Computed values

1. RbKAuAs (Ama2), at 3 GPa: r2SCAN+D4 cell volume per atom 27.8 Å^3/atom
2. NbWSiC$_{3}$ (P3m1, no. 156), (10$\bar{1}$0)-plane biaxial strain: -0.8%: PET-OMat-S (machine-learned potential) cell volume per atom 12.5 Å^3/atom
3. L11 PtCu: rev-vdW-DF2 cell volume per atom 13.9 Å^3/atom
4. Ca$_{2}$TaNO$_{3}$ (Cmcm, no. 63): DD-r2SCANH computed min. direct gap 2.655 eV
5. TaCoIr$_{2}$ (I$\bar{4}$m2, no. 119): r2SCAN+rVV10 average DOS within approximately ±0.2 eV of the Fermi level 0.822 states/eV per atom, avg. Fermi velocity v$_{F}$ 2.738 10⁵ m/s
6. MgMoPt$_{6}$ (P4/mmm, no. 123): HSE06 computed VBM–CBM gap 0.00 eV
7. Heusler MnCo2Si (Fm-3m), +0.5% biaxial strain in the (001) plane: HSE06 (remark: without LO-TO splitting) ω$_{max}$(Γ) 313 1/cm
8. PtSn$_{2}$Se$_{6}$ (R$\bar{3}$, no. 148): mBEEF m$_{h}$* (harmonic average over directions) 0.292 m_0
9. HfRuI6 (P-31m), -1.5% biaxial strain in the (0001) plane: LDA E$_{strain}$ 1.499 meV atom⁻¹, mean biaxial stress (tension positive) -0.514 GPa
10. Pb3CdS4 (C2/m): PBEsol (remark: doubtful) static relative permittivity 81.2
11. GaAsS4 (I-4), pressure: 3 GPa: AM05 cell volume per atom 21.3 Å^3/atom
12. Sr$_{2}$SiF$_{8}$ (C2/m, no. 12), uniaxial strain ε = +3% along [001]: TM cell volume per atom 14.2 Å^3/atom
13. TaVMoIr (F$\bar{4}$3m, no. 216): SCAN cell volume per atom 14.9 Å^3/atom
14. Heusler NbCo2Al (Fm-3m), +1.6% biaxial strain in the (001) plane: MACE-MPA-0 (machine-learned potential) frequency of the lowest Γ-point optical mode (negative values denote imaginary frequencies) 142.2 1/cm
15. W$_{3}$Zn (Pm$\bar{3}$n, no. 223): HSEsol average DOS within approximately ±0.2 eV of the Fermi level 0.236 states/eV per atom
16. Mg2SnSiN4 (I-42m), at 20 GPa: r²SCAN lattice parameter a 4.374 Å, c-axis length 9.138 Å, calculated density 4.777 g cm⁻³, avg. NN distance r$_{NN}$ 1.826 Å, minimum distance from Si to its nearest neighbors 1.722 Å, distance from silicon to the furthest atom in its first coordination sphere 1.722 Å